First-principles data

amorphous Si nitride was studied in r2SCAN+rVV10 (remark: a learned potential made the glass), where its mass density ρ$_{m}$ equals 3.105 g/cm³, its Young's modulus equals 275 GPa, its average coordination number of the cations equals 4.03, its average bond length d$_{avg}$ equals 1.742 Å and its formation energy equals -1.08 eV atom⁻¹.
a-Nb$_{10.2}$Al$_{2.2}$Te$_{19.5}$O$_{68}$ was studied in r2SCAN+rVV10 (remark: a learned potential made the glass), where its mass density ρ$_{m}$ equals 5.131 g/cm³, its Young's modulus equals 57.8 GPa, its average coordination number of the cations equals 4.52, its average bond length d$_{avg}$ equals 1.951 Å and its formation energy equals -1.84 eV atom⁻¹.
Within r2SCAN+rVV10, a-Al–Si–Hf–O–N (32.6 at.% Al, 5.4 at.% Si, 3.3 at.% Hf, 43.4 at.% O and 15.3 at.% N) (remark: a learned potential made the glass) is found to have a mass density ρ$_{m}$ of 3.768 g/cm³, a Young's modulus of 164 GPa, an average coordination number of the cations of 4.46, an average bond length d$_{avg}$ of 1.844 Å and a formation energy of -2.68 eV atom⁻¹.
a-Al$_{15.1}$Si$_{11.3}$Y$_{11.3}$O$_{62.3}$ was studied in r2SCAN+rVV10 (remark: a learned potential made the glass), where its mass density ρ$_{m}$ equals 3.637 g/cm³, its Young's modulus equals 112 GPa, its average coordination number of the cations equals 4.94, its average bond length d$_{avg}$ equals 1.973 Å and its formation energy equals -3.34 eV atom⁻¹.
amorphous Zr55Al27Ni18 was studied in DFT (r2SCAN) (remark: a learned potential made the glass), where its mass density ρ$_{m}$ equals 5.992 g/cm³, its average coordination number equals 12.2, its average bond length d$_{avg}$ equals 2.985 Å and its formation energy equals -0.310 eV atom⁻¹.
Within r2SCAN+rVV10, a-In$_{29.2}$Ga$_{5.5}$Al$_{2.4}$Ge$_{2.4}$O$_{60.5}$ (remark: a learned potential made the glass) is found to have a mass density ρ$_{m}$ of 6.339 g/cm³, a Young's modulus of 108 GPa, an average coordination number of the cations of 5.36, an average bond length d$_{avg}$ of 2.092 Å and a formation energy of -1.89 eV atom⁻¹.
amorphous Y71Si29 oxide was studied in r2SCAN+rVV10 (remark: a learned potential made the glass), where its mass density ρ$_{m}$ equals 4.548 g/cm³, its Young's modulus equals 107 GPa, its average coordination number of the cations equals 5.84, its average bond length d$_{avg}$ equals 2.177 Å and its formation energy equals -3.62 eV atom⁻¹.
Within DFT (r2SCAN), TiZn amorphous alloy (atomic ratio Ti:Zn = 62:38) (remark: a learned potential made the glass) is found to have a mass density ρ$_{m}$ of 5.641 g/cm³, an average coordination number of 12.2, an average bond length d$_{avg}$ of 2.826 Å and a formation energy of -0.0295 eV atom⁻¹.
Within r2SCAN+rVV10, amorphous Ga49Si29Sn22 oxide (remark: a learned potential made the glass) is found to have a mass density ρ$_{m}$ of 4.554 g/cm³, a Young's modulus of 92.8 GPa, an average coordination number of the cations of 4.65, an average bond length d$_{avg}$ of 1.873 Å and a formation energy of -2.19 eV atom⁻¹.
a-Al$_{18.2}$Zr$_{18.2}$O$_{63.6}$ was studied in r2SCAN+rVV10 (remark: a learned potential made the glass), where its mass density ρ$_{m}$ equals 4.539 g/cm³, its Young's modulus equals 157 GPa, its average coordination number of the cations equals 5.65, its average bond length d$_{avg}$ equals 2.010 Å and its formation energy equals -3.45 eV atom⁻¹.
Within r2SCAN+rVV10, amorphous Si79Mg21 oxynitride with 64% N (remark: a learned potential made the glass) is found to have a mass density ρ$_{m}$ of 2.939 g/cm³, a Young's modulus of 189 GPa, an average coordination number of the cations of 4.23, an average bond length d$_{avg}$ of 1.819 Å and a formation energy of -1.73 eV atom⁻¹.
a-Hf$_{18.8}$Ti$_{12.6}$Ta$_{1.7}$O$_{66.9}$ was studied in r2SCAN+rVV10 (remark: a learned potential made the glass), where its mass density ρ$_{m}$ equals 7.510 g/cm³, its Young's modulus equals 146 GPa, its average coordination number of the cations equals 6.24, its average bond length d$_{avg}$ equals 2.048 Å and its formation energy equals -3.52 eV atom⁻¹.